Computed values

- Mg6GeSb in P4/nmm, tetragonal: vdW-DF-cx calculated band gap 0.00 eV
- Ta9Fe11Sb10 in P-4m2, tetragonal: DFT (r2SCAN) density 11.17 g/cm³, energy above competing phases 34 meV/atom, cohesive energy 5.08 eV/atom, states at Fermi level 0.06 per eV per atom
- chalcopyrite zinc germanium diarsenide in I-42d, tetragonal, temperature: 300, mass of: Zn, mass: 24.3: Boltzmann equation in the hybrid HSE06, with Zn's mass set to 24.3 mean lattice thermal conductivity at 300 K by the Boltzmann equation in HSE06, with one element's mass changed 29.92 W/(m K), lattice thermal conductivity in its best direction at 300 K by the Boltzmann equation in HSE06, with one element's mass changed 31.46 W/(m K), lattice thermal conductivity in its worst direction at 300 K by the Boltzmann equation in HSE06, with one element's mass changed 29.15 W/(m K), ratio of the best direction's lattice thermal conductivity to the worst's at 300 K by the Boltzmann equation in HSE06, with one element's mass changed 1.08, mean lattice thermal conductivity with one isotope of each element at 300 K by the Boltzmann equation in HSE06, with one element's mass changed 30.75 W/(m K), mean width of the phonons, as a share of their frequency, at 300 K by the Boltzmann equation in HSE06, with one element's mass changed 0.48 %
- MgNbB4 in P6/mmm, hexagonal: DFT (r2SCAN) energy of formation -0.49 eV/atom
- yttrium monoarsenide(10-12) surface in P63/mmc, hexagonal: DFT (r2SCAN) surface energy 1.17 J/m2
- ordered In0.75Ga0.25Se0.25S0.75 in Pm, monoclinic: r2SCAN+rVV10 density 5.17 g/cm³, energy above competing phases 41 meV/atom, cohesive energy 3.53 eV/atom
- Rb3Cu5Se5 in Cmcm, orthorhombic: r2SCAN+rVV10 volume 29.3 Å³/atom
- MnCo in Pm-3m, cubic: Meep, on r2SCAN wire-grid extinction ratio at 193 nm 10.5 dB, wire-grid transmittance at 193 nm 27 %
- Rb4Re2O9 in C2/c, monoclinic: r2SCAN0 calculated least direct gap 5.03 eV, density 5.12 g/cm³, energy above competing phases -3 meV/atom
- chalcopyrite magnesium silicon nitride: DD-r2SCANH excess of the least direct gap over the band gap by DD-r2SCANH 0.21 eV
- NiCd(110) surface in P4/mmm, tetragonal, ISPIN = 1: DFT (r2SCAN) surface energy 1.29 J/m2
- ordered AgInTe1.5S0.5 in C2, monoclinic: hybrid DFT (HSE06) calculated least direct gap 1.06 eV
- SrSn3S4 in R3, rhombohedral: r2SCAN+rVV10 density 4.50 g/cm³, cohesive energy 4.07 eV/atom
- ordered Sr1.5Ca0.5MnO4 in P4mm, tetragonal: r2SCAN+U (remark: without scattering by spins) lattice thermal conductivity along a at 300 K by the Boltzmann equation in r2SCAN+U 5.25 W/(m K), lattice thermal conductivity along b at 300 K by the Boltzmann equation in r2SCAN+U 5.25 W/(m K), lattice thermal conductivity along c at 300 K by the Boltzmann equation in r2SCAN+U 2.68 W/(m K), lattice thermal conductivity in its best direction at 300 K by the Boltzmann equation in r2SCAN+U 5.25 W/(m K), mean lattice thermal conductivity with one isotope of each element at 300 K by the Boltzmann equation in r2SCAN+U 4.40 W/(m K)
- PdGeSe in P213, cubic: hybrid DFT (HSE06) calculated band gap 0.15 eV
- Hf2Ru3Sb2 in R3m, rhombohedral: an optimally tuned hybrid (PBE-based, with a spin-orbit correction) calculated excess of the least direct gap over the band gap, by the optimally tuned hybrid 0.02 eV
- Nb5P3 in I4/mcm, tetragonal: DFT-PBEsol shear modulus 111 GPa, Young's modulus 286 GPa
- LiZn3AlO8H8Br4Cl2 in P1, triclinic: r2SCAN+rVV10 bulk modulus 26 GPa
- Sc3P2S in Immm, orthorhombic: DFT-PBEsol phonon-limited resistivity at 300 K 13.3 μΩ cm
- SrTa2Si4O14 in Cm, monoclinic: DFT (r2SCAN) net moment 0.00 μB/atom
- columbite nickel(II) niobate: r2SCAN+U largest atomic moment 1.70 μB, magnetisation 0.00 T, lead of parallel spins over the best other order -5 meV per magnetic atom
- Ag2BeGeS4(121) surface in I-4, tetragonal: DFT (r2SCAN) surface energy 0.51 J/m2
- Sc2Mg3Ga6Al9 in R-3m, rhombohedral: DFT (r2SCAN) volume 17.1 Å³/atom
- FeCoSi2 in R3, rhombohedral: DFT (r2SCAN) energy of formation -0.39 eV/atom
- Cu3O4 in P21/c, monoclinic, temperature: 300: Boltzmann equation in PET-MAD, on a structure that the potential relaxed and DFT didn't share of the lattice thermal conductivity that is tunnelling between modes at 300 K by the Boltzmann equation in a learned potential 0.35 %, share of the heat-carrying phonons' scattering that is by four-phonon collisions at 300 K by the Boltzmann equation in a learned potential 4.4 %, free path beyond which half of the heat is carried at 300 K by the Boltzmann equation in a learned potential 82.4 nm, lattice thermal conductivity along a at 300 K by the Boltzmann equation in a learned potential 35.97 W/(m K), lattice thermal conductivity along b at 300 K by the Boltzmann equation in a learned potential 32.28 W/(m K), lattice thermal conductivity along c at 300 K by the Boltzmann equation in a learned potential 79.71 W/(m K)
- Rb7Th2Se9 in P2/m, monoclinic: DFT (r2SCAN) volume 37.1 Å³/atom
- AlCrO3 in R3c, rhombohedral: r2SCAN+U bulk modulus 242 GPa
- AgBiSe2 in Fd-3m, (100) surface: r2SCAN+rVV10 surface energy 0.50 J/m2
- CaPdO2 in C2/m, monoclinic: DFT (r2SCAN) energy of formation -1.86 eV/atom
- LiCuSi in P63/mmc, hexagonal: DFT (r2SCAN) energy of formation -0.15 eV/atom
- CsZnAuTe2 in Cmme, temperature: 300: Boltzmann equation in PET-MAD, on a structure that the potential relaxed and DFT didn't share of the lattice thermal conductivity that is tunnelling between modes at 300 K by the Boltzmann equation in a learned potential 16.89 %, share of the heat-carrying phonons' scattering that is by four-phonon collisions at 300 K by the Boltzmann equation in a learned potential 23.6 %, free path beyond which half of the heat is carried at 300 K by the Boltzmann equation in a learned potential 7.2 nm, lattice thermal conductivity along a at 300 K by the Boltzmann equation in a learned potential 0.48 W/(m K), lattice thermal conductivity along b at 300 K by the Boltzmann equation in a learned potential 0.25 W/(m K), lattice thermal conductivity along c at 300 K by the Boltzmann equation in a learned potential 0.56 W/(m K)
- wurtzite-derived magnesium germanium nitride: r2SCAN+rVV10 density 4.44 g/cm³, energy above competing phases -258 meV/atom, cohesive energy 4.66 eV/atom; vs experiment: density = 4.41 g/cm³ (X-ray density, X-ray powder diffraction)